Calculated properties

Crystal & Symmetry & System & Method & Remark & Result \\
\hline
elemental tantalum & Im-3m & Cr dissolved & optB86b-vdW on r²SCAN geometries & the same calculation in r2SCAN missed its lab check & equilibrium interstitial diffusion activation energy Q, measured from its lowest-energy site 3.53 eV \\
tantalum(IV) carbide & Fm-3m & Ir dissolved, rich limits from the elemental reference phases or the onset of spontaneous vacancy formation, neglecting secondary compound phases & r²SCAN & not checked against measurements & equilibrium activation energy for diffusion by the interstitial mechanism, relative to its most stable site (Ta-rich limit) 7.50 eV; equilibrium activation energy for diffusion by the interstitial mechanism, relative to its most stable site (C-rich limit) 8.13 eV \\
rhodium monosilicide & Pnma & Cd dissolved, rich limits from the elemental reference phases or the onset of spontaneous vacancy formation, neglecting secondary compound phases & RPBE on r²SCAN geometries & not checked against measurements & equilibrium activation energy for diffusion by the interstitial mechanism, relative to its most stable site (Rh-rich limit) 4.51 eV; equilibrium activation energy for diffusion by the interstitial mechanism, relative to its most stable site (Si-rich limit) 4.36 eV \\
Ta$_{4}$N$_{5}$ & I4/m & Na dissolved, rich limits from the elemental reference phases or the onset of spontaneous vacancy formation, neglecting secondary compound phases & PBEsol on r²SCAN geometries & not checked against measurements; this route is in doubt & equilibrium activation energy for diffusion by the interstitial mechanism, relative to its most stable site (Ta-rich limit) 5.94 eV; equilibrium activation energy for diffusion by the interstitial mechanism, relative to its most stable site (N-rich limit) 6.89 eV \\
divanadium nitride & P-31m & Zn dissolved, rich limits from the elemental reference phases or the onset of spontaneous vacancy formation, neglecting secondary compound phases & optB86b-vdW on r²SCAN geometries & not checked against measurements & equilibrium activation energy for diffusion by the interstitial mechanism, relative to its most stable site (V-rich limit) 3.63 eV; equilibrium activation energy for diffusion by the interstitial mechanism, relative to its most stable site (N-rich limit) 5.27 eV \\
niobium disilicide & P6$_{2}$22 & Mn dissolved, rich limits from the elemental reference phases or the onset of spontaneous vacancy formation, neglecting secondary compound phases & r²SCAN & not checked against measurements & equilibrium activation energy for diffusion by the interstitial mechanism, relative to its most stable site (Nb-rich limit) 3.69 eV; equilibrium activation energy for diffusion by the interstitial mechanism, relative to its most stable site (Si-rich limit) 3.86 eV \\
hafnium(IV) carbide & Fm-3m & Ga dissolved, rich limits from the elemental reference phases or the onset of spontaneous vacancy formation, neglecting secondary compound phases & RPBE on r²SCAN geometries & not checked against measurements & equilibrium activation energy for diffusion by the interstitial mechanism, relative to its most stable site (Hf-rich limit) 5.99 eV; equilibrium activation energy for diffusion by the interstitial mechanism, relative to its most stable site (C-rich limit) 5.00 eV \\
HfB2 & P6/mmm & dissolved V, rich limits set by the pure elements or spontaneous vacancies, ignoring other compounds & optB86b-vdW on r²SCAN geometries & not checked against measurements; may not be converged with the cell's size; this route is in doubt & equilibrium activation energy for diffusion by the interstitial mechanism, relative to its most stable site (Hf-rich limit) 10.34 eV; equilibrium activation energy for diffusion by the interstitial mechanism, relative to its most stable site (B-rich limit) 13.46 eV \\
tantalum heminitride & P-31m & Fe dissolved, rich limits from the elemental reference phases or the onset of spontaneous vacancy formation, neglecting secondary compound phases & optB86b-vdW on r²SCAN geometries & not checked against measurements & equilibrium activation energy for diffusion by the interstitial mechanism, relative to its most stable site (Ta-rich limit) 3.59 eV; equilibrium activation energy for diffusion by the interstitial mechanism, relative to its most stable site (N-rich limit) 5.14 eV \\
tungsten mononitride & Pm-3m & Ge dissolved, rich limits from the elemental reference phases or the onset of spontaneous vacancy formation, neglecting secondary compound phases & RPBE on r²SCAN geometries & not checked against measurements & equilibrium activation energy for diffusion by the interstitial mechanism, relative to its most stable site (W-rich limit) 4.61 eV; equilibrium activation energy for diffusion by the interstitial mechanism, relative to its most stable site (N-rich limit) 4.61 eV \\
TiSi & Pnma & dissolved Al, rich limits set by the pure elements or spontaneous vacancies, ignoring other compounds & PBEsol on r²SCAN geometries & not checked against measurements & equilibrium activation energy for diffusion by the interstitial mechanism, relative to its most stable site (Ti-rich limit) 7.03 eV; equilibrium activation energy for diffusion by the interstitial mechanism, relative to its most stable site (Si-rich limit) 5.34 eV \\